Simulation summary

1. single Rh atom on free-standing graphene with a C monovacancy whose 3 edge atoms are substituted by N: rev-vdW-DF2 on r²SCAN+rVV10 geometries (remark: the same calculation in r2SCAN+rVV10 missed its lab check) adsorption energy at the most stable site, relative to the isolated atom (positive = bound) 4.38 eV, energy at the top of the pass-through barrier, relative to the atom far from the sheet -2.29 eV, energy change from an adatom on the pristine sheet to the most stable site -2.61 eV, ETS for penetration vs. adatom on the pristine sheet -0.52 eV
2. cubic Cu (Fm-3m), Si-S pair (Si on Cu's site and S on Cu's site), 4.46 Å pair in a 108-site cell, parent sites 4.37 Å apart, 2 host atoms common to both first shells: PBEsol on rescaled r²SCAN geometries (remark: the same calculation in r2SCAN missed its lab check on indium's pairs in Cu and Ag) binding energy of the complex (positive if association is favoured) -0.033 eV